Computed values

r2SCAN with HSE06 band edges run on CuAl3P2Se2 (space group P-4m2, #115), substitutional Mg on the Al site, defect at 2f (0.5, 0.5, 0.26), synthesis conditions under which it forms most readily finished: formation energy with the Fermi level at midgap = 0.94 eV